Computed values

* non-crystalline HfO₂ with 6.7 surface OH groups per square nanometer, reaction HfCl4 → HfCl3* + Cl* at a full inhibitor layer of 1,2,4-triazole (bound by triazole + OH* → C2H2N3* + H2O; 4.2 per nm²), simulation cell cross-section 1.19 nm²: ωB97M-V//r2SCAN+rVV10 (remark: not checked against measurements; one patch of a glass that a learned potential made) saddle-point energy relative to the isolated reactants 0.43 eV, activation barrier from the adsorbed state 1.95 eV, ΔE‡ shift of the TS level by the inhibitor (inhibited − uninhibited, best site on each) 2.98 eV, reaction energy from the separated reactants to the adsorbed products -0.66 eV